First-principles data

According to LDA, the (100) orthorhombic Ni₂GaAs surface (Pmn2₁) (film thickness 10.4 Å) has a DOS(EF) of 0.493 states/eV per atom.

At the PBE+D3(BJ) level, an ultrathin sheet of monoclinic TiSnS₂Se₂ (P2/m) (thickness of 2 layers) shows a DOS(EF) of 0.239 states/eV per atom.

At the LDA level, orthorhombic W₂Re (Fmmm) shows a DOS(EF) of 0.768 states/eV per atom and an average vF of 7.059 10⁵ m/s.

According to PBEsol, the (010) surface of PtNiSi2 (Pmc21) (5.9 Å film) (remark: doubtful) has a DOS(EF) of 0.881 states/eV per atom.

At the PBE level, the (100) gamma-TiCu surface (film thickness 9.2 Å) shows a DOS(EF) of 0.775 states/eV per atom.

According to rev-vdW-DF2, the (11-20) surface of ScNbC2 (R-3m) (9.6 Å film) has a DOS(EF) of 0.231 states/eV per atom.

According to PBE, an ultrathin sheet of hexagonal TaSe₂ (P6₃/mmc) (thickness of 3 layers) has a DOS(EF) of 0.904 states/eV per atom.

At the r²SCAN level, the (10-10) surface of MgPb (R-3m) (9.3 Å film) (remark: doubtful) shows a DOS(EF) of 0.312 states/eV per atom.

At the optB88-vdW level, the (110) CsCl-type CoFe surface (film thickness 16.1 Å) shows a DOS(EF) of 0.699 states/eV per atom, a spin polarization around the Fermi energy of -58.96 % and a largest local spin magnetic moment μ_spin of 2.840 Bohr magnetons.

According to BLYP, the (10-10) hexagonal LuS surface (P6₃/mmc) (film thickness 15.7 Å) has a DOS(EF) of 0.707 states/eV per atom.

At the PBE level, hexagonal CdIn₃ (P6₃/mmc) (remark: doubtful) shows a DOS(EF) of 0.437 states/eV per atom.

At the PBE level, the (010) orthorhombic TaTiSi₂ surface (Pmc2₁) (film thickness 10.0 Å) shows a DOS(EF) of 0.501 states/eV per atom.